DFT results

We ran DFT-r2SCAN on GeSi2O6 (Fdd2, no. 43) and found that its enthalpy of formation is -2.58 eV per atom.

When Li2MnAs (F-43m, no. 216) is calculated with DFT-PBE, the enthalpy of formation is -0.27 eV per atom.